Calculated properties

Q: What does r2SCAN give for a Ga atom (bonded to 6 O; 2.62 Å from the defect) at interstitial H (charge +1; as a hydroxyl; nearest metals Ga at 2.4 Å, In at 2.6 Å, Ga at 2.6 Å, In at 2.9 Å and In at 2.9 Å) in amorphous mixed oxide of indium, gallium and zinc in the atomic proportions 3:1:1 (remark: not checked against measurements; a learned potential made the glass; without the cell's charged background, about 0.2 eV higher per unit of positive charge; with the core hole its sign may differ)?
A: The initial-state Ga 1s core-level shift (CLS) from the mean Ga binding energy in the defect-free film is -0.09 eV and the Ga 1s binding energy shift in the initial-state approximation, relative to the same atom without the defect is 0.23 eV.

Task: estimate the HSE06 result for an Y-for-Hf substitution next to a vacant O site in HfO2 (Pca21) (charge 0, spin 1/2, on the O site with 3 Hf at a mean 2.10 Å, about C1 symmetry, nucleus: Y with 7 O at 2.21 to 3.01 Å, part of the defect, 3.79 Å from the atom with the most spin) (remark: the electron may be partly the host's own).
Answer: net spin within the atom's Voronoi cell 0.205 electrons, PAW-sphere s spin population of the atom 0.015 electrons, net p-electron spin within the atom's projector augmented-wave sphere 0.045 electrons, integrated d spin density inside the atomic PAW sphere 0.058 electrons and f-electron spin density integrated over the atomic PAW sphere 0.003 electrons

Q: What does transition-state theory on r2SCAN+rVV10 give for the reaction Si-O + CH3OH → Si-OCH3 + H-O of one molecule with one Si-O bond in amorphous porous organosilicate (SiCOH) with a 2:3 molar ratio of methyl groups to silicon (Si27C18O45H54 structural model) (for one reaction site picked to give a low-energy product, where O joining 2 Si at 138° is displaced from Si bonded to 3 O and 1 C, breaking a 1.63 Å bond) (remark: not checked against measurements; the glass is a bond-switching model; the highest of 2 saddles; a higher saddle may lie on the way; no tunnelling or back reaction)?
A: The log10 of the attempt frequency in s⁻¹ at 25 °C, including the zero-point energy factor is 12.5, the log₁₀ k (k in s⁻¹, from the reactant complex, 400 °C) is 0.3, the lg r at 400 °C (reaction frequency r per bond in s⁻¹, gas uptake equilibrated at 1 bar) is -4.0, the log10 of the attempt frequency in s⁻¹ at 400 °C, including the zero-point energy factor is 11.7, the log₁₀ k (k in s⁻¹, from the reactant complex, 900 °C) is 4.9 and the lg r at 900 °C (reaction frequency r per bond in s⁻¹, gas uptake equilibrated at 1 bar) is -0.2.

Q: What does r2SCAN on HSE06 geometries give for an Ir interstitial defect in alpha-Al2O3 (R-3c) (charge +2, spin 1/2, about Ci symmetry, nucleus: Al with 6 O at 1.78 to 2.15 Å, 2.29 Å from the atom with the most spin, mean of 2 alike) (remark: the isotropic part lacks core polarization)?
A: The ²⁷Al Fermi contact coupling A_iso is -8.10 MHz and the ²⁷Al anisotropic hyperfine constant b (A∥ = a + 2b) is 0.86 MHz.

Task: estimate the r2SCAN result for a Zn atom (bonded to 4 O; to 5 O without the defect; 2.26 Å from the defect) at an O vacancy (charge +2; the missing O was bonded to 1 Ga and 3 Zn; nearest metals Ga at 1.8 Å, Zn at 2.2 Å, Zn at 2.3 Å, Zn at 2.3 Å and Zn at 3.1 Å) in amorphous Ga-Zn oxide (Ga:Zn = 1:2) (remark: not checked against measurements; a learned potential made the glass; without the cell's charged background, about 0.2 eV higher per unit of positive charge; with the core hole its sign may differ).
Answer: initial-state Zn 1s core-level shift (CLS) from the mean Zn binding energy in the defect-free film 0.71 eV and Zn 1s binding energy shift in the initial-state approximation, relative to the same atom without the defect 0.88 eV

Q: What does DD-PBE0 on HSE06 geometries give for a Tc-for-Al substitution in AlN (+2 charge state, spin-1, near-C_3v symmetry)?
A: The total aluminum spin population is 0.12 electrons, the total nitrogen spin population is 0.41 electrons and the total technetium spin population is 1.47 electrons.

Q: What does HSE06 give for C on N's site next to Mg on B's site in BN (F-43m) (in its lowest form at each charge) (remark: it may have changed its form; not checked against measurements)?
A: The charge transition level ε(0/-1) relative to the VBM at -2% biaxial strain in the (001) plane, most favorable defect orientation is 1.762 eV.

Q: What does r2SCAN-D4//ωB97X-D3(BJ) give for AlF3 + Ga(CH3)3 → Al(CH3)F2 + Ga(CH3)2F (gas-phase ligand exchange) (remark: not checked against measurements)?
A: The reaction enthalpy ΔHr (298 K) is 30.0 kJ mol⁻¹.

Task: estimate the HSE06 ΔSCF result for a Si atom (bonded to 1 O at 1.55 Å and 3 Si at 2.36 to 2.41 Å; 1.5 Å from the defect's centre; 0.7 Å into the Si from the interface) at an O dangling bond (backed by one Si) (charge -1; 0.8 Å into the amorphous SiO2 from the interface) in a stack of SiO2-covered Si(111) (model #2) (remark: atoms' shifts narrowly missed their lab check; one small model of the interface; the frozen core made Si's shifts 12% too large in test molecules).
Answer: EB(Si 2p, with defect) − EB(Si 2p, same atom without defect) -1.49 eV

Q: What does r2SCAN give for V on Mo's site in amorphous Mo2C (mean over sites) (remark: not checked against measurements; a learned potential made the glass)?
A: The substitution energy with bulk V and bulk Mo as reference states is -0.74 eV.

Task: estimate the HSE06 ΔSCF on r2SCAN geometries result for a Ga atom (with a share of the trapped electrons; neighbours O at 1.88, 1.92, 1.93 and 2.19 Å; nearest metal In at 2.85 Å; 1.76 Å from the defect) at an O vacancy holding one H (charge -1; as H on metal; the missing O was bonded to 1 In, 1 Ga and 1 Zn; nearest metals In at 1.7 Å, Ga at 1.8 Å, Ga at 2.7 Å, Ga at 3.1 Å and In at 3.7 Å) in amorphous In-Ga-Zn oxide (In:Ga:Zn = 3:2:1) (remark: not checked against measurements; a learned potential made the glass; metals trap two of the electrons, and in HSE06 such forms are almost never as stable as charge +1; includes a lasting rearrangement of the glass; without the cell's charged background, about 0.2 eV higher per unit of positive charge).
Answer: core-electron binding energy shift ΔCEBE of Ga 2p from the Ga mean in the defect-free film -0.51 eV

Q: What does r2SCAN+rVV10 give for the etch step (*O)SiF3 + Cl2(g) → *OCl + SiClF3(g) (Cl2 breaking the last Si-O back bond; once the site has reacted with 2 HF) on α-cristobalite SiO2(101) with 4.9 NH2 per nm² (1.63 nm² supercell) (remark: the surface is metastable, as it has a lower form)?
A: The d(O–Cl) of the new bond in the product is 1.68 Å.